According to rev-vdW-DF2, the band of the antisymmetric Si-O stretch of O bonded to two Si (one mode per cell) at the reacting site before the step O-SiMe3* + ZrCl4 → O-ZrCl3* + SiMe3Cl (earlier: SiMe3(NMe2) binds at O-H and loses NMe2 as HNMe2) on α-cristobalite SiO2(101) with 4.9 single silanols per nm² (1.6 nm² cell) (remark: such values missed their lab check in r2SCAN+rVV10) has a harmonic wavenumber of 1042 cm-1.